Calculated properties

When intact adsorbed CoCp2 on adsorbate-free Ru(0001) (adsorption density 0.99 nm⁻²) is calculated with r²SCAN on r²SCAN+rVV10 geometries (remark: may be in another magnetic state), the work function Φ of the adsorbate/substrate system is 3.32 eV.